Simulation summary

Task: estimate the RPBE//r2SCAN+rVV10 result for the etch step (*O)ZrF3 + HF(g) → *OH + ZrF4(g) (HF breaking the last Zr-O back bond; once the site has reacted with 2 HF; Zr in place of the reacting Si atom; the site also has a dative bond to *OH) on α-cristobalite SiO2(101) with 4.9 single silanols per nm² (1.63 nm² cell) (remark: r2SCAN+rVV10 missed its lab check on barriers; the saddle may be that of another motion).
Answer: activation barrier (from the adsorbed state) 0.90 eV, transition-state energy (relative to the separated reactants) 0.59 eV, reverse barrier (from the adsorbed products) 1.02 eV and overall barrier (largest rise from any state to a later one, desorption included) 0.90 eV

Q: What does RPBE//r2SCAN+rVV10 give for the reaction O-H* + ZrCp(NMe2)3 → O-Zr(C5H5)(NMe2)2* + HNMe2 (first ligand exchange) on amorphous InGaZnO$_4$ with 6.9 × 10¹⁴ OH groups/cm² (1.16 nm² cell) (remark: r2SCAN+rVV10 missed its lab check on barriers; a barrierless path may exist; a higher saddle may lie on the way; one patch of a glass that a learned potential made)?
A: The activation barrier (from the adsorbed state) is 0.52 eV, the transition-state energy (relative to the separated reactants) is 0.81 eV, the reverse barrier (from the adsorbed products) is 0.68 eV and the overall barrier (largest rise from any state to a later one, desorption included) is 0.81 eV.

Q: What does rev-vdW-DF2//r2SCAN+rVV10 give for the etch step (*N)2(*NH)Si(NH2) + HF(g) + HF(g) → (*N)(*NH)SiF(NH2) + *NH + HF(g) (HF breaking the Si-N back bond (to *N), with a second HF as the proton's relay) on β-Si$_3$N$_4$(0001) with a NH$_2$ coverage of 6.0 nm⁻² and a NH coverage of 6.0 nm⁻² (1.50 nm² cell) (remark: r2SCAN+rVV10 missed its lab check on barriers; a higher saddle may lie on the way; the saddle covers only a later part of the step)?
A: The activation barrier (from the adsorbed state) is 1.95 eV and the transition-state energy (relative to the separated reactants) is 0.46 eV.

Q: What does r2SCAN+rVV10 give for the etch step (*Ge)GeF3 + H2O(g) → *GeH + GeF3(OH)(g) (H2O breaking the last Ge-Ge back bond; once the site has reacted with 2 F2) on F-Ge(111) surface with each top Ge atom singly terminated (1.25 nm² cell) (remark: this method missed its lab check on barriers; a higher saddle may lie on the way; an adsorbed atom starts beneath the surface; other bonds change too)?
A: The activation barrier (from the adsorbed state) is 0.95 eV, the transition-state energy (relative to the separated reactants) is 0.09 eV and the overall barrier (largest rise from any state to a later one, desorption included) is 1.02 eV.

Task: estimate the RPBE//r2SCAN+rVV10 result for the reaction CH3* → CH2* + H* (decomposition of an adsorbed fragment; the group's H moves to a surface P atom that is three or more bonds from its site, and its C atom bonds to a surface In atom that is two bonds from its site) at two bonded surface atoms (In-CH3 and P-H) on otherwise clean InP(110) (1.47 nm² cell) (remark: r2SCAN+rVV10 missed its lab check on barriers).
Answer: activation barrier 2.88 eV and reverse barrier 0.92 eV

Q: What does r2SCAN+rVV10 give for the reaction O-H* + [Cu(iPr-amd)]2 → O-Cu2(iPr-amd)* + HiPr-amd (first ligand exchange; iPr-amd = N,N'-diisopropylacetamidinato) on hydroxylated α-Al$_2$O$_3$(0001) with 15.3 bridging OH/nm² (1.37 nm² cell) (remark: this method missed its lab check on barriers)?
A: The activation barrier (from the adsorbed state) is 1.57 eV, the transition-state energy (relative to the separated reactants) is -0.10 eV, the reverse barrier (from the adsorbed products) is 0.37 eV and the overall barrier (largest rise from any state to a later one, desorption included) is 1.69 eV.

Q: What does rev-vdW-DF2//r2SCAN+rVV10 give for the reaction Si-H* + Ti(OMe)4 → Si-Ti(OMe)3* + MeOH (ligand exchange on a hydrogen-ended surface) on dimerized silicon (100)-(2×1) with one Si–H bond per dimer atom (1.18 nm² cell) (remark: not checked against measurements)?
A: The activation barrier (from the adsorbed state) is 1.15 eV, the transition-state energy (relative to the separated reactants) is 0.63 eV, the reverse barrier (from the adsorbed products) is 0.62 eV and the overall barrier (largest rise from any state to a later one, desorption included) is 1.15 eV.

Task: estimate the rev-vdW-DF2//r2SCAN+rVV10 result for the ligand transfer F* + Hacac → acac* + HF, which hands acac to a top Ga atom (originally bonded to 5 F) on amorphous GaF3 (1.39 nm² cell) (remark: r2SCAN+rVV10 missed its lab check on barriers; a lower path may exist; one site of one small amorphous model).
Answer: activation barrier (from the adsorbed state) 0.87 eV, transition-state energy (relative to the separated reactants) -0.51 eV and reverse barrier (from an intermediate) 0.45 eV

Task: estimate the r2SCAN+rVV10 result for the reaction SiHCl3(g) → SiCl3* + H* (dissociative adsorption; SiCl3 goes to the Sn atom and H to the Ge atom) at the two atoms of one dimer (bare Ge and bare Sn) on 2×1-reconstructed clean Ge(001) (2.56 nm² cell) (remark: this method missed its lab check on barriers).
Answer: activation barrier (from the adsorbed state) 0.81 eV, transition-state energy (relative to the separated reactants) 0.37 eV, reverse barrier 1.76 eV and overall barrier (largest rise from any state to a later one) 0.81 eV

Task: estimate the RPBE//r2SCAN+rVV10 result for the reaction O-H* + AlCl3 → O-AlCl2* + HCl (first ligand exchange) on hydroxylated wurtzite ZnO(10-10), with 3.0 terminal OH, 3.0 bridging OH and 3.0 H2O per nm² (1.34 nm² cell) (remark: r2SCAN+rVV10 missed its lab check on barriers; other bonds change too).
Answer: activation barrier (from an intermediate) 0.71 eV, transition-state energy (relative to the separated reactants) -0.75 eV, reverse barrier (from an intermediate) 0.57 eV and overall barrier (largest rise from any state to a later one, desorption included) 0.71 eV

Q: What does r2SCAN+rVV10 give for the reaction O-H* + Ta(NMe2)5 → O-Ta(NMe2)4* + HNMe2 (first ligand exchange) on hydroxyl-terminated β-Ga$_2$O$_3$(010), 5.8 terminal OH and 5.8 bridging OH per nm² (1.37 nm² cell) (remark: this method missed its lab check on barriers)?
A: The activation barrier (from the adsorbed state) is 0.37 eV and the transition-state energy (relative to the separated reactants) is -0.79 eV.

Task: estimate the HSE06-D3(BJ)//r2SCAN+rVV10 result for the etch step *Ga + *AsH + HF(g) + NH3(g) → *Ga-F + *AsH-H + NH3(g) (HF splitting its H-F bond over Ga and AsH, with NH3 as the proton's relay) on fully OH- and H-capped GaAs(110), with one OH atop each uppermost Ga and one H atop each uppermost As (1.35 nm² cell) (remark: not checked against measurements; the surface is metastable, as it has a lower form).
Answer: activation barrier (from the adsorbed state) 2.31 eV and transition-state energy (relative to the separated reactants) 0.85 eV

Q: What does RPBE//r2SCAN+rVV10 give for the etch step (*Si)3CF + HF(g) → (*Si)2CHF + *SiF (HF breaking the C-Si back bond) on 4H-SiC(000$\bar{1}$):F (1 F per top C) (0.98 nm² cell) (remark: r2SCAN+rVV10 missed its lab check on barriers; on the hexagonally stacked one of this polytype's two terraces; other bonds change too)?
A: The activation barrier (from the adsorbed state) is 3.52 eV, the transition-state energy (relative to the separated reactants) is 3.56 eV, the reverse barrier is 0.72 eV and the overall barrier (largest rise from any state to a later one) is 3.56 eV.

Task: estimate the RPBE//r2SCAN+rVV10 result for the ligand transfer F* + Al(C2H5)3 → C2H5* + AlF(C2H5)2, which hands C2H5 to a top Zr atom (originally bonded to 5 F and 3 O) on F-covered monoclinic ZrO$_2$($\bar{1}$11), 18.0 F atoms/nm² (1.33 nm² cell) (remark: r2SCAN+rVV10 missed its lab check on barriers; a higher saddle may lie on the way; a lower path may exist; the starting site has a lower form; the surface is metastable, as it has a lower form).
Answer: activation barrier (from the adsorbed state) 0.69 eV, transition-state energy (relative to the separated reactants) 1.00 eV and reverse barrier (from the adsorbed products) 1.05 eV

Q: What does r2SCAN+rVV10 give for the reaction Si-CH3 + CH3OH → Si-OCH3 + CH4 of one molecule with one Si-CH3 bond in carbon-doped oxide (SiCOH) with one CH3 for every three Si (amorphous Si$_{30}$C$_{10}$O$_{55}$H$_{30}$ model) (at the bond with the lowest transition state found) (remark: barely checked against measurements; the glass is a bond-switching model; probably about 0.2 eV too low, to judge by coupled cluster on molecules)?
A: The activation barrier (from the molecule's lowest state beside the bond) is 1.78 eV.

Q: What does ωB97M-V//r2SCAN+rVV10 give for the ligand transfer O* + WOF4 → O-WOF3* + F*, which hands F to a top Hf atom (originally bonded to 6 O) on adsorbate-free m-HfO$_2$($\bar{1}$11) (1.31 nm² cell) (remark: not checked against measurements; a higher saddle may lie on the way; the saddle covers only part of the step; the saddle may be that of another motion)?
A: The activation barrier (from the adsorbed state) is 0.54 eV, the transition-state energy (relative to the separated reactants) is -2.88 eV and the reverse barrier is 0.15 eV.